crystal & case & theory & remark & result \\
\hline
W(NtBu)2(NMe2)2 adsorbed on a free monolayer of MoS2, with one top S in 16 missing & coverage 0.72 per nm², intact & RPBE-D3//r²SCAN+rVV10 & not checked against measurements; the gap nearly closes, so it's sensitive to the cell and method & energy of adsorption, negative when adsorption is favorable -1.01 eV \\
protonolysis reaction W(OH)3Br2(g) + H2O(g) → W(OH)4Br(g) + HBr(g) & - & ωB97M-V//ωB97X-D3(BJ) & this method missed its lab check on transition metals' reaction enthalpies; strong spin-orbit coupling is left out & enthalpy change of the reaction at 298 K 9.9 kJ mol⁻¹; reaction Gibbs free energy (T = 100 °C, p = 1 bar) 11.8 kJ mol⁻¹; reaction Gibbs free energy (T = 200 °C, p = 1 bar) 11.8 kJ mol⁻¹; reaction Gibbs free energy (T = 300 °C, p = 1 bar) 11.7 kJ mol⁻¹; reaction Gibbs free energy (T = 400 °C, p = 1 bar) 11.4 kJ mol⁻¹ \\
Si/Ti-terminated TiSi(210) with one outermost Si atom replaced by W & cell axes ordered b < c < a & RPBE on rescaled rev-vdW-DF2 geometries & the same calculation in rev-vdW-DF2 missed its lab check on pure metals & substitution energy of W for Si relative to bulk W and bulk Si 3.38 eV; E_segr from a like site at 5.0 Å depth to this site (negative if exothermic) 0.26 eV \\
bare β-Ga2O3(010) & ordered monolayer of the thiol C18H38S (R-SH → RS* + H*, R = octadecyl, H* on a surface anion) & r²SCAN+rVV10 on rev-vdW-DF2 geometries & this kind of calculation missed its lab check; at one density or more, includes a rearrangement of the surface & optimal packing density among 1.46, 2.91 and 4.37 (lowest energy per molecule) 1.46 molecules/nm² \\
amorphous SiO2 surface model (OH coverage = 4.1 nm⁻²) & band of the O-H stretch of OH bonded to Si (2 modes per cell) at the reacting site after the step O-H* + O-Ru(C5H5)* → (O)2Ru* + CpH (earlier: RuCp2 binds at O-H and loses Cp as CpH), simulation cell of 1.5 nm² & rev-vdW-DF2 & one small patch, and a learned potential made the glass; the product may have lower forms & average bond length for the stretching mode 0.971 Å \\
Rh(100) slab carrying adsorbed Rh(cyclo[CCHCHCHCH]) & - & rev-vdW-DF2 & an adsorbate's ring lies on the surface, and has nearly left its metal & adsorbate net charge from Bader charge analysis -0.26 e; work-function difference between the surface with and without the adsorbate, one adsorbate per 1.16 nm² -0.74 eV; upper end of the adsorbate's harmonic vibrational spectrum 3080 cm^-1 \\
diffusion of the pair of substitutional Ti and a vacancy on Si sites along the (112)[1-10] symmetric tilt grain boundary in C11b MoSi2 & - & r2SCAN & not checked against measurements & segregation energy relative to the same defect in bulk MoSi2 (negative = favourable) -2.18 eV \\
a-La2Si2O7 & reaction Si-O + HF → Si-F + H-O of one molecule with one Si-O bond, at a typical Si–O–Si linkage of 118°, breaking bond 1.66 Å, target Si bonded to 4 O, leaving O to 2 Si & PBE0-D3(BJ) on r²SCAN+rVV10 geometries & a learned potential made the glass & calculated E_g (Γ point, unreacted cell without the molecule) 6.96 eV; calculated reactant-state energy gap of the cell at the Gamma point (molecule alongside) 6.86 eV \\
germanium (100)-(2×1) surface whose dimers each carry one OH and one H, with OH always on the same side of the row & etch step (*Ge)2(*GeH)Ge(OH) + HF(g) → (*Ge)(*GeH)GeF(OH) + *GeH (HF breaking the Ge-Ge back bond), at the Ge that loses its 2.44 Å bond, starting from O at 1.80 Å and Ge at 2.44, 2.45, 2.52 Å, 1.28 nm² surface cell & RPBE//r²SCAN+rVV10 & r2SCAN+rVV10 missed its lab check on barriers & activation energy from the adsorbed state 1.85 eV; E_TS (relative to separated reactants) 1.40 eV; reverse barrier height 1.03 eV \\
zinc blende boron arsenide & Bi incorporated on the B sublattice (Bi_B), lowest formation energy configuration for each q & HSE06 & not checked against measurements & relaxation volume of the defect with charge +2, electron chemical potential at the VBM 28.4 Å³; relaxation volume at charge +2, Fermi level at the bottom of the conduction band 26.3 Å³; ∂E^f/∂ε_biax, (001) plane, tensile ε > 0, q = +2, E_F = VBM -393 meV/%; strain derivative of the defect formation energy under uniaxial tension along [110], charge state +2, Fermi level at the VBM -193 meV/% \\
protonolysis reaction MoO2Cl2(g) + CH3SH(g) → MoO2(CH3S)Cl(g) + HCl(g) & - & CCSD(T)//ωB97X-D3(BJ) & the same calculation in ωB97M-V missed its lab check on activation energies; its basis overbinds saddles with such heavy atoms, so the barrier is probably too low & ΔH‡ (298 K, singlet path, vs. separated reactants) 52.3 kJ mol⁻¹ \\
dissociation of adsorbed SiH3Cl into adsorbed SiH3 and adsorbed Cl on the Si-terminated (011) surface of IrSi (b < a < c setting) precovered with 19.1 Ir per nm² & A = 1.57 nm² & harmonic transition-state theory on RPBE//rev-vdW-DF2 & it may split as it lands; the path may rise further; only an estimate, as no saddle converged; may be too fast, as any rise to the separated fragments isn't counted; a reactant or product has no intact minimum; further bonds break past the saddle & log10 k_fwd (s⁻¹) at 200 °C 8.3; log10 k_fwd (s⁻¹) at 300 °C 8.9; log10 k_fwd (s⁻¹) at 400 °C 9.3 \\